DFT results

gaseous GaEtCl2, name: dichloro(ethyl)gallium by PBE0-D3(BJ)//ωB97X-D3(BJ) → vertical ionization energy 10.31 eV
zinc-blende GaAs (F-43m), As on Ga's site next to a vacancy of Ga, in its lowest form at each charge by DFT-HSE06 → relaxation volume (charge -2, Fermi level at the valence band top) -10.2 Å³, relaxation volume (charge -2, Fermi level at the conduction band bottom) -47.7 Å³, slope of the formation energy with tensile biaxial strain in the (001) plane (charge -2, Fermi level at the valence band top) 53 meV/%, slope of the formation energy with tensile strain under uniaxial stress along [110] (charge -2, Fermi level at the valence band top, minimum over orientations) 19 meV/%, slope of the formation energy with tensile strain under uniaxial stress along [110] (charge -2, Fermi level at the valence band top, maximum over orientations) 33 meV/%
gaseous CuCp(thf), name: (cyclopentadienyl)(tetrahydrofuran)copper by ωB97M-V//ωB97X-D3(BJ) (remark: not checked against measurements; the ion is at best metastable) → anion vertical detachment energy (the anion is in loosely held pieces) 1.30 eV
gas-phase reaction [Al(OH)3]2 → 2 Al(OH)3 by ωB97M-V//PBE0-D3(BJ) (remark: not checked against measurements) → dissociation enthalpy at 298 K 239.9 kJ/mol, Gibbs energy of reaction at 298 K and 1 bar 191 kJ/mol, Gibbs energy of reaction at 500 K and 1 bar 157 kJ/mol, Gibbs energy of reaction at 700 K and 1 bar 123 kJ/mol
Gd-doped wurtzite Ga0.75Sc0.25N with Gd on 2.08% of cation sites, σ = 0, single SQS configuration, Ga35Sc12GdN48 by DFT-HSE06 (remark: the same calculation in r2SCAN+rVV10 missed its lab check) → optical permittivity perpendicular to c 5.36, optical permittivity along c 5.48
gaseous Nb(NH2)2⁻, triplet, anion of: diamidoniobium by B2GP-PLYP-D3(BJ)//ωB97X-D3(BJ) (remark: the singlet is spin-contaminated, so the true gap is probably about twice this; spin-contaminated) → electronic energy of the singlet relative to the triplet 0.16 eV
interstitial O2 molecule in 3:2:1 amorphous In-Ga-Zn oxide (ratio In:Ga:Zn) by HISS (remark: a learned potential made the glass; not checked against measurements, and a related check on crystals missed) → standard deviation over sites beside voids of the effective correlation energy U 0.46 eV
H2* → 2 H* on the Si-terminated (112) surface of tetragonal MoSi2 with 9.7 preadsorbed H atoms per nm², slab area 1.24 × 10⁻¹⁴ cm² per cell by rev-vdW-DF2 (remark: the barrier may be too high, as the path starts above the reactants' lowest state; the surface itself rearranges; the layer rearranges into a higher form than its reference, and a lower one may exist; DFT didn't follow the whole path) → H-H distance in the transition state (breaking bond) 0.78 Å, magnitude of the transition state's imaginary frequency (rigid slab) 569 cm-1, net Bader charge on the adsorbate in the transition state -0.03 e, zero-point correction to the forward barrier 0.04 eV
low-density amorphous structure of InGaZnO4 at 5.24 grams per cubic centimetre, O atom (bonded to 1 In and 2 Ga; 3.80 Å from the defect) at interstitial H (charge -1; as a hydroxyl; nearest metals Ga at 2.5 Å, Ga at 2.7 Å, In at 2.7 Å, Ga at 3.3 Å and Zn at 3.3 Å) by DFT-r2SCAN (remark: such values missed their lab check; a learned potential made the glass; metals trap two of the electrons, and in HSE06 such forms are almost never as stable as charge +1; includes a lasting rearrangement of the glass) → quadrupole coupling C_Q of ¹⁷O 4.35 MHz, field-gradient asymmetry η 0.29
Ga2O3 with an amorphous structure, O atom (bonded to 3 Ga; 3.05 Å from the defect) at interstitial H (charge -1; as H on metal; nearest metals Ga at 1.5 Å, Ga at 2.9 Å, Ga at 2.9 Å, Ga at 3.0 Å and Ga at 3.3 Å) by HSE06 on r2SCAN geometries (remark: such values missed their lab check; a learned potential made the glass; usually not the lowest form at this charge) → quadrupole coupling C_Q of ¹⁷O 6.13 MHz
RhAl (CsCl prototype), Σ3 (112)[1-10] symmetric tilt grain boundary, P on Al site, A = 0.87 nm² per solute by DFT-r2SCAN (remark: not checked against measurements) → Rice-Wang change in the work of separation per solute atom (negative if embrittling) (solute at its most stable site on either fracture surface) -1.73 eV, change in the work of separation per area (solute at its most stable site on either fracture surface) -0.32 J/m², free-surface segregation energy from a substitutional site in bulk RhAl (negative if bound) (solute at its most stable site on either fracture surface) -2.67 eV
S-atom loss on electron ionization of gaseous MoS3 (products: MoS2⁺ + S + 2 e⁻) by CCSD(T)//ωB97X-D3(BJ) (remark: not checked against measurements; some of this molecule's thresholds have a large triples correction; spin-contaminated) → thermochemical threshold energy at 0 K 12.31 eV
Sn-doped InAs (F-43m, 6.25% of In sites substituted, 1.1×10²¹ cm⁻³), ordered doping with neutral centers, lattice parameters constrained to undoped r2SCAN+rVV10 values, excluding spin-orbit coupling by LAK on r2SCAN geometries (remark: not checked against measurements) → spectral weight kept by the unfolded band (at the Fermi surface) 67 %, share of the band on Sn (at the Fermi surface) 14 %, share of the band on the replaced atom before doping (at the Fermi surface) 3.3 %
non-crystalline In–Ga–Zn oxide with [In]:[Ga]:[Zn] = 4:2:3, O atom (bonded to 1 In, 1 Ga and 1 Zn at 1.81 to 2.09 Å), defect-free, melt-quenched sample 3 by r2SCAN with semicore states (remark: such values missed their lab check; a learned potential made the glass; the sign means little, as η is near 1) → quadrupole coupling C_Q of ¹⁷O 5.00 MHz
gaseous Bi(OMe), name: methoxobismuth by ωB97M-V//ωB97X-D3(BJ) (remark: not checked against measurements) → vertical ionization energy 7.68 eV, adiabatic ionization energy 7.60 eV, vertical electron affinity 1.16 eV, adiabatic electron affinity 1.33 eV, anion vertical detachment energy 1.34 eV
CH3CH2C adsorbed on Ni-terminated δ-Ni2Si(100) (axes b < a < c) by rev-vdW-DF2 (remark: this method missed its lab check) → formation energy (against CH4(g) and H2(g)) 2.53 eV